{"compound": "Ba₂KO", "space_group": "Cmme", "method": "r2SCAN+rVV10", "magnetic moment [μ_B/atom]": 0.00}
{"compound": "Fe₆Ga₆Ho(011) surface", "space_group": "Immm", "method": "DFT-r2SCAN", "work function [eV]": 4.22}
{"compound": "ordered AgGa₀.₅Al₀.₅Se₂", "space_group": "I4̄", "method": "DFT-HSE06", "calculated smallest valence-to-conduction band separation at the same k-point [eV]": 1.84, "ρ_calc [g/cm^3]": 5.23, "energy relative to competing phases [meV atom⁻¹]": 1}
{"compound": "orpiment (arsenic trisulfide)", "space_group": "P2₁/c", "experiment": "band gap 2.5 eV (monoclinic)", "method": "DFT-HSE06", "calculated bandgap energy [eV]": 2.72}